{"formula": "adsorbate-free Ta(110)", "case": "surface Ta atom (bonded to 10 Ta, and to 2 C and 2 O of the adsorbate; level with the adsorbate-free surface's top heavy atom) beside the adsorbed product of the step Ru(dmbd)(CO)3 → Ru(dmbd)(CO)2* + CO* (dmbd = 2,3-dimethylbutadiene), surface coverage 0.81 nm⁻²", "xc": "PBEsol ΔSCF on r2SCAN+rVV10 geometries", "remark": "its lab check passed, but had no case like this; the product may have lower forms", "tantalum 4f7/2 electron binding energy below the Fermi level after calibration against a single experimental peak [eV]": 22.33, "XPS chemical shift of Ta 4f7/2 from the substrate component [eV]": 0.77}